Calculated properties

HfScPdAu3 (Imm2, orthorhombic); vdW-DF-cx (remark: doubtful: it includes the strain energy of another functional's geometry); mixing energy relative to Sc2PdAu3 and Hf2PdAu3 in the P4mm structure: -18.75 meV/atom